## AgAsS (space group Pnma)
r2SCAN with the gap of HSE06, with independent particles results
film's extinction coefficient k at 248 nm: 1.84
film's refractive index n at 248 nm: 2.31